Task: estimate the rev-vdW-DF2 result for Al(N(CH3)2)(CH3)2 adsorbed on Al-terminated Al3Ta(110) (remark: this method missed its lab check on binding energies; some starts fell apart, so it may be short-lived).
Answer: ΔG_ads (harmonic approximation, 200 °C, 10 Pa) -0.40 eV, ΔG_ads (harmonic approximation, 300 °C, 10 Pa) -0.08 eV and ΔG_ads (harmonic approximation, 400 °C, 10 Pa) 0.23 eV

Task: estimate the r2SCAN+rVV10//rev-vdW-DF2 result for O2 adsorbed on Si-terminated hexagonal MoSi2(10-11) (remark: the same calculation in rev-vdW-DF2 missed its lab check on binding energies).
Answer: ΔG_ads (harmonic approximation, 200 °C, 10 Pa) -1.66 eV, ΔG_ads (harmonic approximation, 300 °C, 10 Pa) -1.42 eV and ΔG_ads (harmonic approximation, 400 °C, 10 Pa) -1.17 eV

Task: estimate the rev-vdW-DF2 result for SiCl3OC(CH3)(CHC(CH3)(O)) on the Si-terminated PtSi(011) surface (b < a < c) (remark: this method missed its lab check on binding energies; a lower, chelated state may have been missed).
Answer: ΔG_ads (harmonic approximation, 200 °C, 10 Pa) -1.02 eV, ΔG_ads (harmonic approximation, 300 °C, 10 Pa) -0.71 eV and ΔG_ads (harmonic approximation, 400 °C, 10 Pa) -0.41 eV

Task: estimate the rev-vdW-DF2 result for Ti(N(CH3)2)4 adsorbed on the Al-terminated Al3Ti(110) surface (remark: this method missed its lab check on binding energies).
Answer: ΔG_ads (harmonic approximation, 200 °C, 10 Pa) 0.38 eV, ΔG_ads (harmonic approximation, 300 °C, 10 Pa) 0.77 eV and ΔG_ads (harmonic approximation, 400 °C, 10 Pa) 1.15 eV

Q: What does rev-vdW-DF2 give for Ru(CH3)Cp(CO)2 adsorbed on Ru(0001) (remark: this method missed its lab check on binding energies)?
A: The ΔG_ads (harmonic approximation, 200 °C, 10 Pa) is -1.37 eV, the ΔG_ads (harmonic approximation, 300 °C, 10 Pa) is -1.06 eV and the ΔG_ads (harmonic approximation, 400 °C, 10 Pa) is -0.76 eV.

Q: What does optB88-vdW//rev-vdW-DF2 give for CH3CH2CH3/Mo5Si3(110) (Si-terminated) (remark: the same calculation in rev-vdW-DF2 missed its lab check on binding energies)?
A: The ΔG_ads (harmonic approximation, 200 °C, 10 Pa) is 0.65 eV, the ΔG_ads (harmonic approximation, 300 °C, 10 Pa) is 0.86 eV and the ΔG_ads (harmonic approximation, 400 °C, 10 Pa) is 1.07 eV.

Task: estimate the r2SCAN+rVV10//rev-vdW-DF2 result for HI/Mo(110) (remark: the same calculation in rev-vdW-DF2 missed its lab check on binding energies; some starts fell apart, so it may be short-lived).
Answer: ΔG_ads (harmonic approximation, 200 °C, 10 Pa) 0.09 eV, ΔG_ads (harmonic approximation, 300 °C, 10 Pa) 0.31 eV and ΔG_ads (harmonic approximation, 400 °C, 10 Pa) 0.53 eV

Task: estimate the r2SCAN+rVV10//rev-vdW-DF2 result for SiH3I(ads) on IrSi(011) (b < a < c setting) with outermost Si layer (remark: the same calculation in rev-vdW-DF2 missed its lab check on binding energies; some starts fell apart, so it may be short-lived).
Answer: ΔG_ads (harmonic approximation, 200 °C, 10 Pa) 0.49 eV, ΔG_ads (harmonic approximation, 300 °C, 10 Pa) 0.72 eV and ΔG_ads (harmonic approximation, 400 °C, 10 Pa) 0.95 eV

Task: estimate the r2SCAN+rVV10//rev-vdW-DF2 result for Co(iPr-dad)2 adsorbed on Si-terminated CoSi2(111) (iPr-dad: 1,4-diisopropyl-1,4-diazabutadiene) (remark: the same calculation in rev-vdW-DF2 missed its lab check on binding energies).
Answer: ΔG_ads (harmonic approximation, 200 °C, 10 Pa) 0.22 eV, ΔG_ads (harmonic approximation, 300 °C, 10 Pa) 0.55 eV and ΔG_ads (harmonic approximation, 400 °C, 10 Pa) 0.88 eV

Task: estimate the RPBE//rev-vdW-DF2 result for NH3 adsorbed on Si-terminated TiSi(210) (axes b < c < a) (remark: the same calculation in rev-vdW-DF2 missed its lab check on binding energies).
Answer: ΔG_ads (harmonic approximation, 200 °C, 10 Pa) 0.36 eV, ΔG_ads (harmonic approximation, 300 °C, 10 Pa) 0.58 eV and ΔG_ads (harmonic approximation, 400 °C, 10 Pa) 0.79 eV

Q: What does RPBE//rev-vdW-DF2 give for RuCl3/RuAl(100) (Al-terminated) (remark: the same calculation in rev-vdW-DF2 missed its lab check on binding energies; a bond is so stretched that an adsorbate may be little more than its pieces; some starts fell apart, so it may be short-lived)?
A: The ΔG_ads (harmonic approximation, 200 °C, 10 Pa) is -3.30 eV, the ΔG_ads (harmonic approximation, 300 °C, 10 Pa) is -3.01 eV and the ΔG_ads (harmonic approximation, 400 °C, 10 Pa) is -2.73 eV.

Task: estimate the RPBE//rev-vdW-DF2 result for SiH4 on Ru/Si-terminated RuSi(110) (CsCl prototype) (remark: the same calculation in rev-vdW-DF2 missed its lab check on binding energies; some starts fell apart, so it may be short-lived).
Answer: ΔG_ads (harmonic approximation, 200 °C, 10 Pa) 0.20 eV, ΔG_ads (harmonic approximation, 300 °C, 10 Pa) 0.43 eV and ΔG_ads (harmonic approximation, 400 °C, 10 Pa) 0.67 eV

Q: What does r2SCAN+rVV10//rev-vdW-DF2 give for surface-bound MoOBr on (001)-oriented, Mo/N-terminated beta-phase Mo2N (remark: the same calculation in rev-vdW-DF2 missed its lab check on binding energies)?
A: The ΔG_ads (harmonic approximation, 200 °C, 10 Pa) is -4.47 eV, the ΔG_ads (harmonic approximation, 300 °C, 10 Pa) is -4.17 eV and the ΔG_ads (harmonic approximation, 400 °C, 10 Pa) is -3.87 eV.

Q: What does rev-vdW-DF2 give for Al(C2H5)2Cl* on Al/Ni-terminated NiAl(110) (remark: this method missed its lab check on binding energies)?
A: The ΔG_ads (harmonic approximation, 200 °C, 10 Pa) is 0.01 eV, the ΔG_ads (harmonic approximation, 300 °C, 10 Pa) is 0.28 eV and the ΔG_ads (harmonic approximation, 400 °C, 10 Pa) is 0.55 eV.

Task: estimate the rev-vdW-DF2 result for the cyclic adsorbate cyclo[C(CHCH3)CHCHCHCH] on a Rh(111) slab (remark: this method missed its lab check on binding energies).
Answer: ΔG_ads (harmonic approximation, 200 °C, 10 Pa) -2.18 eV, ΔG_ads (harmonic approximation, 300 °C, 10 Pa) -1.87 eV and ΔG_ads (harmonic approximation, 400 °C, 10 Pa) -1.57 eV

Q: What does RPBE//rev-vdW-DF2 give for PH3* on Co/Si-terminated CoSi(100) (remark: the same calculation in rev-vdW-DF2 missed its lab check on binding energies)?
A: The ΔG_ads (harmonic approximation, 200 °C, 10 Pa) is 0.06 eV, the ΔG_ads (harmonic approximation, 300 °C, 10 Pa) is 0.29 eV and the ΔG_ads (harmonic approximation, 400 °C, 10 Pa) is 0.52 eV.

Task: estimate the optB88-vdW//rev-vdW-DF2 result for ScCp3 adsorbed on Sc/Si-terminated ScSi(010) (axes c < a < b) (remark: the same calculation in rev-vdW-DF2 missed its lab check on binding energies).
Answer: ΔG_ads (harmonic approximation, 200 °C, 10 Pa) -0.41 eV, ΔG_ads (harmonic approximation, 300 °C, 10 Pa) -0.13 eV and ΔG_ads (harmonic approximation, 400 °C, 10 Pa) 0.13 eV

Q: What does rev-vdW-DF2 give for SiCl4 adsorbed on the NiSi (010) facet terminated by nickel and silicon (b axis shortest, c axis longest) (remark: this method missed its lab check on binding energies)?
A: The ΔG_ads (harmonic approximation, 200 °C, 10 Pa) is 0.78 eV, the ΔG_ads (harmonic approximation, 300 °C, 10 Pa) is 1.01 eV and the ΔG_ads (harmonic approximation, 400 °C, 10 Pa) is 1.23 eV.

Task: estimate the RPBE//rev-vdW-DF2 result for BH2F/W(110) (remark: the same calculation in rev-vdW-DF2 missed its lab check on binding energies).
Answer: ΔG_ads (harmonic approximation, 200 °C, 10 Pa) -0.49 eV, ΔG_ads (harmonic approximation, 300 °C, 10 Pa) -0.24 eV and ΔG_ads (harmonic approximation, 400 °C, 10 Pa) 0.01 eV

Task: estimate the r2SCAN+rVV10//rev-vdW-DF2 result for CH3CH(CH3)OH/Ni(111) (remark: the same calculation in rev-vdW-DF2 missed its lab check on binding energies).
Answer: ΔG_ads (harmonic approximation, 200 °C, 10 Pa) 0.33 eV, ΔG_ads (harmonic approximation, 300 °C, 10 Pa) 0.58 eV and ΔG_ads (harmonic approximation, 400 °C, 10 Pa) 0.82 eV

Q: What does RPBE//rev-vdW-DF2 give for AlH(CH3)Cl adsorbed on θ-CuAl2(001) with Al termination (remark: the same calculation in rev-vdW-DF2 missed its lab check on binding energies)?
A: The ΔG_ads (harmonic approximation, 200 °C, 10 Pa) is 0.16 eV, the ΔG_ads (harmonic approximation, 300 °C, 10 Pa) is 0.43 eV and the ΔG_ads (harmonic approximation, 400 °C, 10 Pa) is 0.69 eV.

Task: estimate the optB88-vdW//rev-vdW-DF2 result for NiF2 on δ-Ni2Si(100), Ni-terminated, in the b < a < c axis setting (remark: the same calculation in rev-vdW-DF2 missed its lab check on binding energies; a pose with a barely broken bond is lower; some starts fell apart, so it may be short-lived).
Answer: ΔG_ads (harmonic approximation, 200 °C, 10 Pa) -1.60 eV, ΔG_ads (harmonic approximation, 300 °C, 10 Pa) -1.35 eV and ΔG_ads (harmonic approximation, 400 °C, 10 Pa) -1.09 eV

Task: estimate the rev-vdW-DF2 result for the cyclic adsorbate cyclo[C(CH2)CHCHCHCH] on a Pt(111) slab (remark: this method missed its lab check on binding energies).
Answer: ΔG_ads (harmonic approximation, 200 °C, 10 Pa) -1.90 eV, ΔG_ads (harmonic approximation, 300 °C, 10 Pa) -1.60 eV and ΔG_ads (harmonic approximation, 400 °C, 10 Pa) -1.31 eV

Task: estimate the rev-vdW-DF2 result for SiClF3/TaSi2(10-12) (Si-terminated) (remark: this method missed its lab check on binding energies).
Answer: ΔG_ads (harmonic approximation, 200 °C, 10 Pa) 0.88 eV, ΔG_ads (harmonic approximation, 300 °C, 10 Pa) 1.11 eV and ΔG_ads (harmonic approximation, 400 °C, 10 Pa) 1.33 eV